Simulation summary

Hg7S5Te2 (space group R3m) by DFT (LDA) -> calculated band gap 0.00 eV